Computed values

[r²SCAN+rVV10] PaPdBa2S5 (space group Cmc21): density of states at the Fermi level = 0.26 per eV per atom
[r²SCAN] SrPt3Al9 (space group R32): density of states at the Fermi level = 0.22 per eV per atom
[r²SCAN] Al2YbSi2 (space group P-3m1): density of states at the Fermi level = 0.39 per eV per atom
[r²SCAN] Zr3IrGa3 (space group Cmcm): density of states at the Fermi level = 0.56 per eV per atom